First-principles data

| compound | symmetry | case | theory | remark | result |
|---|---|---|---|---|---|
| Si | - | In-vacancy complex, charge -2, spin 1/2, about C2h symmetry, nucleus: Si with 4 Si at 2.36 to 2.38 Å, 3.94 Å from the atom with the most spin, mean of 4 alike | HSE06 | - | Voronoi atomic spin population ρ 0.011 electrons; site-projected net spin of s character (PAW sphere) 0.001 electrons; p-orbital spin population in the atom's PAW sphere 0.004 electrons |
| 4H-SiC | P6<sub>3</sub>mc | substitutional Co impurity at the Si site, 4H polytype, charge 0, spin 1/2, on the hexagonal site of Si, about Cs symmetry, nucleus: C with 3 Si at 1.87 to 1.89 Å and 1 Co at 1.93 Å, 1.93 Å from the atom with the most spin, mean of 2 alike | r2SCAN on HSE06 geometries | may be spin-contaminated | Voronoi atomic spin population ρ -0.020 electrons |